DFT results

formula & case & functional & remark & ΔBE(Ga 2p) relative to the Ga mean in the defect-free film [eV] \\
\hline
a-InGaZnO$_4$ (cooling rate 3 K/ps) & Ga atom (neighbours O at 1.79, 1.81, 1.84 and 1.90 Å; nearest metal Ga at 2.94 Å), non-defective cell, melt-quench realization 3 & r2SCAN ΔSCF & not checked against measurements; a learned potential made the glass & -0.26 \\